DFT results

compound & space group & functional & remark & result \\
\hline
Ag1 Bi1 O4 Zn1 & Imma & r2SCAN & may be too low, without LO-TO splitting & phonon cutoff frequency 528 cm^-1 \\
Ca1 O6 Te1 Ti1 & P312 & r2SCAN & - & phonon cutoff frequency 747 cm^-1; highest long-wavelength LO phonon frequency ωLO 747 cm^-1; average phonon frequency ⟨ω⟩ 391 cm^-1; Debye temperature from the mean lattice vibrational frequency 751 K; largest phonon band gap 34 cm^-1; zero-point energy (ZPE) 72.8 meV/atom \\
K4MgBr6 & R-3c & r²SCAN+rVV10 & - & phonon cutoff frequency 251 cm^-1; highest long-wavelength LO phonon frequency ωLO 251 cm^-1; average phonon frequency ⟨ω⟩ 107 cm^-1; Debye temperature from the mean lattice vibrational frequency 205 K; largest phonon band gap 27 cm^-1; zero-point energy (ZPE) 19.9 meV/atom \\
Ag1 Ba4 Bi3 O12 & Im-3m & r2SCAN & has imaginary modes; may be too low, without LO-TO splitting & phonon cutoff frequency 614 cm^-1 \\
Gd3NCl6 & P-1 & r2SCAN & - & phonon cutoff frequency 573 cm^-1; average phonon frequency ⟨ω⟩ 180 cm^-1; Debye temperature from the mean lattice vibrational frequency 346 K; largest phonon band gap 140 cm^-1; zero-point energy (ZPE) 33.6 meV/atom; specific heat at constant volume at 298 K 0.329 J/(g K) \\
Bi1 In1 O2 & P63/mmc & r2SCAN & has imaginary modes; may be too low, without LO-TO splitting & phonon cutoff frequency 531 cm^-1 \\
Li3 O4 Ta1 & P2/c & r2SCAN & - & phonon cutoff frequency 830 cm^-1; highest long-wavelength LO phonon frequency ωLO 830 cm^-1; average phonon frequency ⟨ω⟩ 377 cm^-1; Debye temperature from the mean lattice vibrational frequency 723 K; largest phonon band gap 22 cm^-1; zero-point energy (ZPE) 70.1 meV/atom \\
ZnCl2 & I-42d & r²SCAN+rVV10 & - & phonon cutoff frequency 327 cm^-1; highest long-wavelength LO phonon frequency ωLO 327 cm^-1; average phonon frequency ⟨ω⟩ 173 cm^-1; Debye temperature from the mean lattice vibrational frequency 332 K; largest phonon band gap 103 cm^-1; zero-point energy (ZPE) 32.1 meV/atom \\